Computed values

When Pd₁₆B₃(11-1) (#15) is calculated with r2SCAN, the surface energy σ is 1.71 J/m².

We ran r2SCAN on ZrO₂(11-20) (#148) and found that its surface energy σ is 0.91 J/m². Experimentally, ZrO2 (monoclinic, P21/c) has a mean surface energy of 3.4 J/m² (surface enthalpy, anhydrous surface, averaged over facets, calorimetry on nanoparticles).

We ran r2SCAN on Tc₂Ti₁₅Pb₂Ca₁₃O₄₈(-111) (#1) (remark: may be polar) and found that its surface energy σ is 1.21 J/m².

When Mn₇O₈(211) (#225) is calculated with r2SCAN, the surface energy σ is 1.27 J/m².

When the (110) surface of Sc2Ir3Al9 (C2/c) is calculated with r2SCAN, the surface energy σ is 1.92 J/m².

We ran r2SCAN on the (101) surface of Y3Ge5 (Fdd2) and found that its surface energy σ is 0.86 J/m².

When Sn₆TiO₈(123) (#82) is calculated with r2SCAN+rVV10, the surface energy σ is 0.58 J/m².

When SnSr₃S(121) (#62) is calculated with r2SCAN+rVV10, the surface energy σ is 0.65 J/m².

When BiNaTe₂(0001) (#166) is calculated with r2SCAN+rVV10, the surface energy σ is 0.44 J/m².

We ran r2SCAN on Zr₂HfKO₂N₂(0001) (#160) and found that its surface energy σ is 0.33 J/m².

When InNaTe₂(10-11) (#166) is calculated with r2SCAN+rVV10, the surface energy σ is 0.38 J/m².

When Al₃InN₄(110) (#215) is calculated with r2SCAN, the surface energy σ is 2.11 J/m².

When the (001) surface of Ba3Nb2O7 (I4/mmm) is calculated with r2SCAN, the surface energy σ is 0.51 J/m².

When Nb₃NdO₉(110) (#33) is calculated with r2SCAN, the surface energy σ is 1.17 J/m².

We ran r2SCAN on the (111) surface of LuF3 (Pnma) and found that its surface energy σ is 0.76 J/m².

We ran r2SCAN on Pd₆TaZr(10-11) (#194) and found that its surface energy σ is 1.93 J/m².

We ran r2SCAN on Ta₁₀Ge₆Si(10-10) (#162) and found that its surface energy σ is 1.95 J/m².

When AlBeCaPN₄(01-11) (#144) is calculated with r2SCAN (remark: may be polar), the surface energy σ is 2.05 J/m².

We ran r2SCAN on AuAgSe(11-1) (#12) (remark: perhaps lowered by a distortion) and found that its surface energy σ is 0.38 J/m².

When Ga₂MgSiN₄(101) (#121) is calculated with r2SCAN, the surface energy σ is 2.61 J/m².

When the (10-2) surface of CrWO6 (P-1) (no spin) is calculated with r2SCAN+U+rVV10, the surface energy σ is 0.33 J/m².

When HfCo₂Ge(021) (#63) is calculated with r2SCAN, the surface energy σ is 2.21 J/m².

When VRuLa₂O₆(100) (#14) is calculated with r2SCAN, the surface energy σ is 1.31 J/m².

When HfGd₄N₅(10-17) (#166) is calculated with r2SCAN, the surface energy σ is 1.32 J/m².